transition-state theory on ωB97M-V//r2SCAN+rVV10 gives the reaction HfCl4 → HfCl3* + Cl* at a full inhibitor layer of dichlorodimethylsilane (bound by SiMe2Cl2 + H* → SiC2H6Cl* + HCl; 3.3 per nm²) on amorphous HfO2 surface bearing 6.7 OH groups per nm² (supercell area 1.19 nm², p_gas = 10 Pa) (remark: not checked against measurements; an unconfirmed saddle; one patch of a glass that a learned potential made; the product can fall back, so it assumes a further step that takes 1 s; with estimated vibrations) a log10(net TOF / s⁻¹) at 150 °C, without competing reactions of -18.0, a log10(net TOF / s⁻¹) at 250 °C, without competing reactions of -17.1 and a log10(net TOF / s⁻¹) at 350 °C, without competing reactions of -16.5.
transition-state theory on HSE06-D3(BJ)//r2SCAN+rVV10 predicts that HfCl4 adsorbed on a full inhibitor layer of (tert-butyl)(dimethylamino)dimethylsilane (bound by SiMe2(tBu)(NMe2) + H* → SiC6H15* + C2H7N; 2.1 per nm²) on amorphous SiO2 surface bearing 4.1 OH groups per nm² (supercell area 1.45 nm², p_gas = 10 Pa) (remark: not checked against measurements; one patch of a glass that a learned potential made; the slab has a lower form; with estimated vibrations) has a log10(θ) at adsorption-desorption equilibrium for the intact molecule, 250 °C, reactions ignored of -5.5.
transition-state theory on optB88-vdW//r2SCAN+rVV10 gives HfCl4 adsorbed on a full inhibitor layer of 1-hexene (bound by BuCHCH2 → C6H11* + ½ H2; 4.4 per nm²) on bare Ru(0001) surface (slab cell with a surface area of 1.57 nm²) (remark: not checked against measurements; with estimated vibrations) an Arrhenius E_des for intact molecular desorption at 250 °C of 0.56 eV, a log10 of the molecular desorption rate constant in s⁻¹ at 150 °C of 9.7, a log10 of the molecular desorption rate constant in s⁻¹ at 250 °C of 11.0 and a log10 of the molecular desorption rate constant in s⁻¹ at 350 °C of 11.9.
transition-state theory on r2SCAN+rVV10 gives Mo(CO)6 adsorbed on a full inhibitor layer of thiophene (bound by thiophene → C4H3S* + ½ H2; 3.9 per nm²) on clean TiN(100) (slab cell with a surface area of 1.78 nm²) (remark: not checked against measurements; its electronic state is in doubt; with estimated vibrations) an Arrhenius E_des for intact molecular desorption at 250 °C of 0.51 eV, a log10 of the prefactor of molecular desorption in s⁻¹ at 250 °C of 16.4, a log10 of the molecular desorption rate constant in s⁻¹ at 150 °C of 10.4, a log10 of the molecular desorption rate constant in s⁻¹ at 250 °C of 11.6 and a log10 of the molecular desorption rate constant in s⁻¹ at 350 °C of 12.3.
transition-state theory on rev-vdW-DF2//r2SCAN+rVV10 gives the reaction C5H13O2Si* + H2 → C5H14O2Si + H* at a full inhibitor layer of trimethoxy(propyl)silane (bound by Si(nPr)(OMe)3 → SiC5H13O2* + CH2O* + ½ H2; 2.0 per nm²) on bare Mo(110) surface (supercell area 1.54 nm², p_gas = 10 Pa) (remark: r2SCAN+rVV10 missed its lab check on layers' densities and losses; a lower path may exist; an unconfirmed saddle; the loss may only thin the layer; the saddle may be that of another motion; with estimated vibrations) a log10(net TOF / s⁻¹) at 150 °C, without competing reactions of -8.9, a log10(net TOF / s⁻¹) at 250 °C, without competing reactions of -6.4, a log10(net TOF / s⁻¹) at 350 °C, without competing reactions of -4.8 and a log10(net TOF / s⁻¹) at 450 °C, without competing reactions of -3.5.
transition-state theory on rev-vdW-DF2//r2SCAN+rVV10 predicts that the reaction MoCl5 → MoCl5* (between the inhibitors) at a full inhibitor layer of CF3C2H4SH (bound by CF3C2H4SH → C3H4SF3* + ½ H2; 6.1 per nm²), less one molecule per cell, on bare W(110) surface (supercell area 1.48 nm², p_gas = 10 Pa) (remark: not checked against measurements; from a constrained structure, not a true saddle; the inhibitors move aside, over an unknown barrier; the reference layer relaxed to a lower form; the top may be a constrained point on the way into the layer; with estimated vibrations) has a lg(k/s⁻¹) for the reaction starting from the adsorbed state, 400 °C of -1.5.
transition-state theory on optB88-vdW//r2SCAN+rVV10 predicts that the reaction Ru(tmm)(CO)3 → Ru(tmm)(CO)2* + CO* (Ru(tmm)(CO)3 = tricarbonyl(trimethylenemethane)ruthenium) at a full inhibitor layer of 1,3-diisopropylimidazol-2-ylidene (bound by IiPr → IiPr*; 1.3 per nm²), less one molecule per cell, on bare Cu(111) surface (supercell area 1.48 nm², p_gas = 10 Pa) (remark: not checked against measurements; the product can fall back, so it assumes a further step that takes 1 s; with estimated vibrations) has a log10(net TOF / s⁻¹) at 150 °C, without competing reactions of 2.1, a log10(net TOF / s⁻¹) at 250 °C, without competing reactions of -0.7 and a log10(net TOF / s⁻¹) at 350 °C, without competing reactions of -2.7.